Computed values

Compound & Space group & System & Method & Remark & Result \\
\hline
Re$_3$Os$_{13}$ & Amm2 & - & r2SCAN & - & shear modulus G 248 GPa; tensile modulus 620 GPa \\
AgIn$_5$Te$_8$ & P$\bar{4}$2m & gap: HSE06, wavelength: 589, thickness: 500 & r2SCAN+rVV10 with independent particles and HSE06's gap & - & polarization-dependent absorption edge shift 0.30 eV; linear absorption coefficient at a wavelength of 589 nm 9.84 per μm; photovoltaic efficiency limit for an absorber thickness of 500 nm 29.7 %; IPA optical dielectric constant 9.13 \\
La4ZrN5 & I4 & - & PBEsol & - & average volume per atom 16.7 A^3/atom \\
NiAl$_2$ & I4/mmm & (314) surface, non-spin-polarized & r2SCAN & - & work function Φ 4.36 eV \\
W$_2$Fe$_3$Si & P6$_3$/mmc & - & r2SCAN & - & largest local moment 2.45 μB; J$_s$ 1.13 T; abs((N_↑ − N_↓)/(N_↑ + N_↓)) at E$_F$ 11 %; magnetic energy difference ΔE = E$_{other}$ − E$_{FM}$ (lowest-energy other order) 16 meV per magnetic atom \\
Li$_7$W$_5$O$_{16}$ & P1 & - & HSE06, on the structure from r2SCAN+U+rVV10 & - & clamped-ion dielectric permittivity ε(∞) 4.38 \\
SrMo$_3$O$_{10}$ & P2$_1$/c & - & r2SCANh & - & net spin moment 0.00 μ_B/atom \\
IrIn2 & Fddd & - & r2SCAN & - & formation energy per atom -0.25 eV/atom \\
Fe$_2$CoB$_2$ & P4/mbm & (111) surface & r2SCAN & - & surface energy per unit area 2.87 J/m² \\
Sr$_2$CdO$_2$I$_2$ & C2/m & - & HSEsol & - & clamped-ion dielectric permittivity ε(∞) 4.05; lowest optical phonon frequency at Γ 53 1/cm; maximum zone-center phonon frequency with LO-TO splitting 601 1/cm \\
β-vanadyl sulfate & Pnma & - & r2SCAN+U & - & incompressibility 63 GPa \\
Zn$_2$SnSiN$_4$ & Pmn2$_1$ & - & Boltzmann equation in r2SCAN & - & proportion of the phonon thermal conductivity due to interband tunnelling at 300 K in r2SCAN 0.40 %; κ$_{ph}$ anisotropy ratio (max/min, 300 K, r2SCAN-BTE) 1.28; minimum over directions of the lattice thermal conductivity κ$_l$ at 300 K from r2SCAN Boltzmann transport 32.26 W/m-K; r2SCAN average phonon linewidth-to-frequency ratio at 300 K 0.7 %; isotropic average of the lattice thermal conductivity tensor at 300 K (Boltzmann transport, r2SCAN meta-GGA) 37.91 W/m-K \\
CdMnAl4Se8 & P-4 & - & HSE06 & - & calculated band gap 3.18 eV \\
Co$_3$Sn$_4$ & C2/m & - & r2SCAN, for the best-conducting or the mean polarisation & above a zero of ε1 at 1.68 eV that is too damped to count & E$_{pl}$ of the lowest plasmon mode (best-conducting or average polarization) 15.51 eV \\
Zr$_2$CO & C2/c & - & r2SCAN & - & plasma energy ħω_p (r2SCAN) 4.98 eV; 300 K resistivity of 8-nm-wide square nanowires calculated with the r²SCAN functional 26.8 μΩ-cm; r2SCAN electron-phonon resistivity at 77 K in the Ziman approximation 2.06 μΩ-cm; Drude relaxation time at 300 K (r2SCAN) 8.1 fs; temperature coefficient of the phonon-limited resistivity at 300 K in r2SCAN 0.429 % per K; r2SCAN electrical resistivity anisotropy ratio (max/min) 3.34 \\
CdI2-type cobalt(II) iodide & - & (01$\bar{1}$1) surface & r2SCAN+rVV10 & - & surface energy per unit area 0.32 J/m² \\
Sm$_2$PdAs$_2$ & P6$_3$/mmc & - & r2SCAN & - & lowest principal value of ρ$_e$-ph at 300 K from the r2SCAN functional 88.55 μΩ-cm \\
rock-salt scandium bismuthide & - & - & G0W0 from HSE06 with spin-orbit coupling & - & E$_{inv}$ (G0W0, negative for inverted bands) -0.88 eV; energy margin of the class assignment at the G0W0 level 0.03 eV \\
Bi$_2$GeO$_5$ & Cmc2$_1$ & - & G0W0 from r2SCAN (with r2SCAN's spin-orbit coupling added) & - & calculated direct QP gap (G₀W₀+SOC) 4.03 eV; calculated energy of the minimum direct gap above E$_g$ in G₀W₀ with SO coupling 0.18 eV \\
Zr4Pd2N & Fd-3m & - & r2SCAN & - & net spin moment 0.00 μ_B/atom \\
Sr$_3$Se$_2$S & Cc & (13$\bar{3}$) surface & r2SCAN+rVV10 & - & surface energy per unit area 0.54 J/m² \\
Li2MgGeO4 & Pc & - & r2SCAN & - & phononic thermal conductivity κ$_{ph}$ parallel to the crystallographic a axis at 300 K from the BTE at the r2SCAN level 17.26 W/m-K; lattice thermal conductivity along the b axis at 300 K (BTE, r2SCAN) 13.69 W/m-K; κ$_L$ along c at 300 K (r2SCAN-BTE) 15.59 W/m-K; Λ$_{50}$ at 300 K (phonon BTE, r2SCAN) 57.2 nm; direction-averaged phonon thermal conductivity of the isotopically pure crystal at 300 K from the Boltzmann transport equation with r2SCAN 15.57 W/m-K; Γ$_{4ph}$/Γ$_{total}$ of heat-carrying phonons at 300 K (r2SCAN, BTE) 3.6 % \\
Hf$_5$ZnSb$_3$ & P6$_3$/mcm & - & the Boltzmann equation for a metal (r2SCAN, scaled by Ziman's formula, with PBEsol's spin-orbit correction) & - & phonon contribution to the resistivity at 77 K from Ziman's formula with the r2SCAN functional and any spin-orbit coupling (SOC) correction 12.96 μΩ-cm \\
BiTeSe & C2/m & - & HSE06 with spin-orbit coupling & - & E$_{inv}$ (HSE06, negative for inverted bands) -0.13 eV \\
OsAl2 & I4/mmm & - & r2SCAN, from the elastic constants & - & longitudinal elastic wave velocity of the polycrystalline aggregate 6.51 km/s; polycrystalline shear wave velocity v$_s$ 4.01 km/s; θ$_D$ from the elastic constants C$_{ij}$ 545 K \\
tricobalt boride (Co$_3$B) & Pnma & - & G0W0 from PBEsol & - & PBEsol+G0W0 quasiparticle lifetime of electrons 2 eV above the Fermi level 2.8 fs; inelastic mean free path λ for electrons at 2 eV from one-shot GW with a PBEsol starting point 1.1 nm; inelastic mean free path λ for electrons at 5 eV from one-shot GW with a PBEsol starting point 0.6 nm; hole lifetime at 2 eV (G0W0 on PBEsol) 2.1 fs; hole λ$_{inel}$ (2 eV, G₀W₀ on PBEsol) 0.2 nm; PBEsol-based G₀W₀ electron inelastic mean free path ratio (majority over minority spin) at 2 eV 4.54 \\
AgRhTe$_4$ & P2$_1$/c & - & r2SCAN, with independent particles & - & film k at 193 nm 1.97; film refractive index at 193 nm 1.56 \\
CaBi2Te4 & R-3m & - & HSEsol & - & calculated band gap 1.20 eV \\
chalcopyrite BeSiAs$_2$ & - & - & r2SCAN & - & formation energy per atom -0.29 eV/atom \\
Ba3V4O13 & C2/c & - & Boltzmann equation in the hybrid HSE06 & - & mean ratio of phonon linewidth to phonon frequency at 300 K from the Boltzmann equation with HSE06 force constants 9.66 % \\
MgPd$_3$Sn & Cmcm & - & r2SCAN & - & net spin moment 0.00 μ_B/atom \\
Ba$_3$InN & Imma & - & rev-vdW-DF2 & - & average volume per atom 33.8 A^3/atom \\